## ZrTiAg, (101) film, about 10 Å thick
BEEF-vdW results
DOS within ~0.2 eV of E_F: 1.290 states/eV per atom

## ScAg8Zn2 (C2/m), (110) surface, 11.9 Å film
DFT (r2SCAN) results
DOS within ~0.2 eV of E_F: 0.406 states/eV per atom

## WPt₈ intermetallic (I4/mmm)
r2SCAN-L results
DOS within ~0.2 eV of E_F: 0.904 states/eV per atom

## copper germanium telluride, (010) film, ~13 Å thick
DFT (PBEsol) results
DOS within ~0.2 eV of E_F: 0.182 states/eV per atom